C3H5N5 in P21/c
functional: r2SCAN+rVV10
effective hole mass along a direction 16° from the a axis: 5.5 m0
hole mass 16° off the ab-plane normal: 18 m0
b-axis hole effective mass: 27 m0

YScO2S in P21/m
functional: r²SCAN
b-axis hole effective mass: 0.43 m0
hole mass 20° off the ab-plane normal: 2.5 m0
effective hole mass along a direction 20° from the a axis: 8.2 m0

Rb2AmTe3O12 in R-3m
functional: r²SCAN
m_h (∥ ab): 11 m0
c-axis hole effective mass: 6.4 m0

KTl3In2Cl6 in C2/m
functional: r2SCAN+rVV10
hole effective mass along [10−1]: 0.52 m0
hole effective mass along [101]: 0.78 m0
b-axis hole effective mass: 1.2 m0

Rb2LiGeBr5 in Cmc21
functional: r2SCAN+rVV10
hole eff. mass (a direction): 0.95 m0
c-axis hole effective mass: 1.7 m0
b-axis hole effective mass: 2.8 m0

SrCa2ZnSe4 in Cmcm
functional: r2SCAN+rVV10
c-axis hole effective mass: 0.34 m0
b-axis hole effective mass: 1.2 m0
hole eff. mass (a direction): 1.7 m0

Ba2Ti6O11N2 in C2/m
functional: r²SCAN
hole mass 6° off the ab-plane normal: 1.3 m0
b-axis hole effective mass: 1.4 m0
effective hole mass along a direction 6° from the a axis: 6.8 m0

C11H17NO3 in P1
functional: r2SCAN+rVV10
effective hole mass along a direction 6 degrees from the crystallographic b axis: 3.4 m0
hole mass m_h at 10 degrees from [111]: 8.3 m0

K3H2I3 in C2/m
functional: r2SCAN+rVV10
hole mass 6° off the bc-plane normal: 1.7 m0
b-axis hole effective mass: 2.5 m0
effective mass of holes at 6° to the c-axis: 4.8 m0

PdSi3P4 in I-42m
functional: r²SCAN
m_h (∥ ab): 0.42 m0
c-axis hole effective mass: 0.99 m0

PaNbO5 in P2221
functional: r²SCAN
hole eff. mass (a direction): 0.98 m0
c-axis hole effective mass: 2.2 m0
b-axis hole effective mass: 40 m0

calcium chloride in P42/mnm
functional: r2SCAN+rVV10
m_h (∥ ab): 2.1 m0
c-axis hole effective mass: 2.5 m0